According to DFT-PBEsol, EuMg6In2 [P4/mmm] has a density of 3.944 g/cm³, a mean distance to the nearest neighbour of 2.986 Å, a lattice constant a of 4.562 Å, a lattice constant c of 10.67 Å and a mean distance from the Eu site to its 16 nearest neighbours of 3.693 Å.
At the DFT (r2SCAN) level, InGaAl₂N₃As [Pm] shows a density of 5.160 g/cm³, a mean distance to the nearest neighbour of 2.040 Å, a lattice constant a of 5.639 Å, a lattice constant b of 3.341 Å, a lattice constant c of 6.077 Å and a β of the conventional cell of 92.41 °.